HSE06 ΔSCF on r²SCAN+rVV10 geometries predicts that a surface O atom (bonded to H and 2 Zr, and to Ta of the adsorbate; 0.1 Å above the adsorbate-free surface's top heavy atom) beside the adsorbed product of the step O-H* + Ta(NtBu)(NEt2)3 → O-Ta(NtBu)(NEt2)2* + HNEt2 on ZrO2(001) (monoclinic, hydroxylated, bridging OH at 7.5 nm⁻²) (adsorption density 0.93 nm⁻²) (remark: its lab check passed, but had no case like this; the product may have lower forms) has a core-level O 1s binding energy (from the vacuum level of the adsorbate-free surface, calibrated to one measured line) of 537.06 eV and a core-level O 1s binding-energy shift (relative to the substrate's own line) of 2.01 eV.

PBEsol ΔSCF on r²SCAN+rVV10 geometries gives an O atom (bonded to C and Si, and to Hf of the surface) of intact adsorbed Si(OEt)4 on clean m-HfO2(001) (adsorption density 0.95 nm⁻²) (remark: its lab check passed, but had no case like this; the surface is metastable, as it has a lower form; partly dissociated, with a bond stretched by over 18%; at best metastable, as a reacted form is lower) a core-level O 1s binding energy (from the vacuum level of the adsorbate-free surface, calibrated to one measured line) of 538.05 eV and a core-level O 1s binding-energy shift (relative to the substrate's own line) of 1.87 eV.

RPBE ΔSCF on r²SCAN+rVV10 geometries predicts that an O atom (in O3Ru; bonded to Ru, and to Si and Co of the surface) of reacted RuO4 (split into O3Ru (on Co and Si) and O (on Co and Si)) on Si-terminated bare CoSi2(111) surface (outermost trilayer Si-Co-Si) (adsorption density 0.91 nm⁻²) (remark: its lab check passed, but had no case like this; other products may be lower) has a core-level O 1s binding energy (from the Fermi level, calibrated to one measured line) of 530.45 eV.

r²SCAN ΔSCF on r²SCAN+rVV10 geometries gives a surface O atom (bonded to H and 3 Zn; level with the adsorbate-free surface's top heavy atom) beside reacted HCl (split into Cl (on Zn) and H (on O)) on bare wurtzite ZnO(10-10) (coverage 0.75 per nm²) (remark: its lab check passed, but had no case like this; other products may be lower) a core-level O 1s binding energy (from the vacuum level of the adsorbate-free surface, calibrated to one measured line) of 537.58 eV, a core-level O 1s binding-energy shift (relative to the substrate's own line) of 2.12 eV, an initial-state part of the O 1s shift (relative to the substrate's own line) of 1.03 eV and a final-state (screening) part of the O 1s shift (relative to the substrate's own line) of 1.09 eV.

r²SCAN ΔSCF on r²SCAN+rVV10 geometries predicts that an O atom (in HO2; bonded to O, and to C of the surface) of reacted O2 (turned into HO2 (with H from the slab, on C)) on low-cristobalite SiO2(101) covered with OCH3 at an areal density of 4.9 nm⁻² (adsorption density 0.61 nm⁻²) (remark: its lab check passed, but had no case like this; other products may be lower; less sure, as electrons probably drifted into a level that the hole pulls down) has a core-level O 1s binding energy (from the vacuum level of the adsorbate-free surface, calibrated to one measured line) of 538.76 eV, a core-level O 1s binding-energy shift (relative to the substrate's own line) of 1.91 eV and a final-state (screening) part of the O 1s shift (relative to the substrate's own line) of 0.14 eV.

HSE06 ΔSCF on r²SCAN+rVV10 geometries gives an O atom (bonded to C, and to Ga of the surface) of intact adsorbed CoCp(CO)2 on bare GaN(10-10) (coverage 1.01 per nm²) (remark: its lab check passed, but had no case like this) a core-level O 1s binding energy (from the vacuum level of the adsorbate-free surface, calibrated to one measured line) of 536.71 eV.

r²SCAN ΔSCF on r²SCAN+rVV10 geometries gives an O atom (bonded to C; O-C 1.18 Å; one of 4 alike) of intact adsorbed dicobalt hexacarbonyl tert-butylacetylene on adsorbate-free Rh (111) facet (adsorption density 1.01 nm⁻²) (remark: its lab check passed, but had no case like this; partly dissociated, with a bond stretched by over 18%; at best metastable, as a reacted form is lower) a core-level O 1s binding energy (from the Fermi level, calibrated to one measured line) of 530.92 eV.

RPBE ΔSCF on r²SCAN+rVV10 geometries predicts that an O atom (in CO; bonded to C) of the adsorbed product of the step CoCp(CO)2 → Co(C5H5)(CO)* + CO* on adsorbate-free Cu (100) facet (adsorption density 0.99 nm⁻²) (remark: its lab check passed, but had no case like this; the product may have lower forms) has a core-level O 1s binding energy (from the Fermi level, calibrated to one measured line) of 531.13 eV.

HSE06 ΔSCF on r²SCAN+rVV10 geometries predicts that a surface O atom (bonded to H and 2 Al, and to Al of the adsorbate; donating 2 H bonds to O; level with the adsorbate-free surface's top heavy atom; one of 2 alike) beside the adsorbed product of the step O-AlMeCl* + O3 → O-AlCl(OOOMe)* (earlier: AlMe2Cl monomer binds at O-H and loses Me as CH4) on hydroxylated (0001) surface of α-Al2O3 with a bridging OH density of 15.3 nm⁻² (adsorption density 0.73 nm⁻²) (remark: its lab check passed, but had no case like this; the product may have lower forms) has a core-level O 1s binding energy (from the vacuum level of the adsorbate-free surface, calibrated to one measured line) of 536.44 eV and a core-level O 1s binding-energy shift (relative to the substrate's own line) of 2.29 eV.

HSE06 ΔSCF on r²SCAN+rVV10 geometries predicts that a surface O atom (bonded to 2 H; accepting an H bond from O, donating an H bond to F; 0.2 Å below the adsorbate-free surface's top heavy atom) beside reacted HF (split into F (on Ga) and H2O (with OH from the slab, with no bond to the surface)) on (010)-oriented β-Ga2O3 with a hydroxylated surface (terminal OH: 5.8 × 10¹⁴ cm⁻², bridging OH: 5.8 × 10¹⁴ cm⁻²) (adsorption density 0.73 nm⁻²) (remark: its lab check passed, but had no case like this; other products may be lower) has a core-level O 1s binding energy (from the vacuum level of the adsorbate-free surface, calibrated to one measured line) of 539.04 eV and a core-level O 1s binding-energy shift (relative to the substrate's own line) of 3.29 eV.

HSE06 ΔSCF on r²SCAN+rVV10 geometries gives an O atom (bonded to 3 Ga of the surface) of reacted N2O (split into N2 (with no bond to the surface) and O (on Ga)) on bare GaAs(110) (coverage 0.74 per nm²) (remark: its lab check passed, but had no case like this; other products may be lower) a core-level O 1s binding energy (from the vacuum level of the adsorbate-free surface, calibrated to one measured line) of 535.01 eV.

r²SCAN ΔSCF on r²SCAN+rVV10 geometries gives a surface O atom (bonded to 3 La, and to Hf of the adsorbate; 0.5 Å above the adsorbate-free surface's top heavy atom) beside intact adsorbed HfCp(NMe2)3 on bare hexagonal La2O3(0001) (coverage 0.83 per nm²) (remark: its lab check passed, but had no case like this; a little less sure, as it converged slowly) a core-level O 1s binding energy (from the vacuum level of the adsorbate-free surface, calibrated to one measured line) of 533.86 eV.

r²SCAN ΔSCF on r²SCAN+rVV10 geometries predicts that a surface O atom (bonded to H and Al, and to Si of the adsorbate; donating an H bond to O; level with the adsorbate-free surface's top heavy atom; one of 2 alike) beside intact adsorbed SiCl4 on OH/H-terminated AlN(10-10) (one OH on each top-layer Al, one H on each top-layer N) (adsorption density 1.08 nm⁻²) (remark: its lab check passed, but had no case like this; the surface is metastable, as it has a lower form; at best metastable, as a reacted form is lower) has a core-level O 1s binding energy (from the vacuum level of the adsorbate-free surface, calibrated to one measured line) of 537.65 eV.

PBEsol ΔSCF on r²SCAN+rVV10 geometries gives an O atom (bonded to C; accepting an H bond from O) of intact adsorbed hexafluoroacetylacetone (enol) on bare Cu2O(111) (coverage 0.81 per nm²) (remark: its lab check passed, but had no case like this; another termination may be more stable; the surface is metastable, as it has a lower form; includes a rearrangement of the slab; at best metastable, as a reacted form is lower; less sure, as electrons probably drifted into a level that the hole pulls down) a core-level O 1s binding energy (from the vacuum level of the adsorbate-free surface, calibrated to one measured line) of 536.29 eV and a core-level O 1s binding-energy shift (relative to the substrate's own line) of 0.28 eV.

PBEsol ΔSCF on r²SCAN+rVV10 geometries predicts that an O atom (bonded to C and Hf) of intact adsorbed Hf(OtBu)4 on adsorbate-free Ru (0001) facet (adsorption density 0.63 nm⁻²) (remark: its lab check passed, but had no case like this) has a core-level O 1s binding energy (from the Fermi level, calibrated to one measured line) of 530.95 eV.

PBEsol ΔSCF on r²SCAN+rVV10 geometries gives an O atom (in C2H7OSn; bonded to H and Sn; accepting an H bond from O, donating an H bond to O) of the adsorbed product of the step O-SnMe3* + H2O → O-SnMe2(OH)* + CH4 (earlier: SnMe4 binds at O-H and loses Me as CH4) on amorphous InGaZnO4 with 6.9 OH per nm² (coverage 0.86 per nm²) (remark: its lab check passed, but had no case like this; one small patch, and a learned potential made the glass; the surface is metastable, as it has a lower form; the product may have lower forms) a core-level O 1s binding energy (from the vacuum level of the adsorbate-free surface, calibrated to one measured line) of 536.08 eV and a core-level O 1s binding-energy shift (relative to the substrate's own line) of 1.44 eV.